Simulation summary

Formula; Space group; Case; Theory; Remark; ⁵³Cr isotropic hyperfine parameter a [MHz]; Axial part (A∥ − A_iso)/2 of the ⁵³Cr hyperfine tensor [MHz]
elemental silicon-I; -; substitutional gold impurity adjacent to a chromium interstitial, charge +1, spin 1, about C3v symmetry, nucleus: Cr with 9 Si at 2.49 to 2.77 Å and 1 Au at 2.59 Å, part of the defect and with the most spin; r2SCAN on HSE06 geometries; "transition-metal guests' couplings missed their lab check; may be spin-contaminated; the orbital term is left out, and may be large; in a test radical the isotropic part was over 25% off the all-electron value"; 18.7; 2.86
hexagonal lanthanum sesquioxide; P-3m1; chromium atom occupying a lanthanum lattice site, charge 0, spin 3/2, about Cs symmetry, nucleus: Cr with 4 O at 1.86 to 1.94 Å, part of the defect and with the most spin; DD-PBE0 on HSE06 geometries; "transition-metal guests' couplings missed their lab check; the orbital term is left out, and may be large"; 28.0; 1.08
wurtzite gallium mononitride; -; chromium atom occupying a gallium lattice site, charge -1, spin 2, about C3v symmetry, nucleus: Cr with 4 N at 2.02 to 2.10 Å, part of the defect and with the most spin; PBEsol on HSE06 geometries; "transition-metal guests' couplings missed their lab check; the orbital term is left out, and may be large"; 17.9; 5.61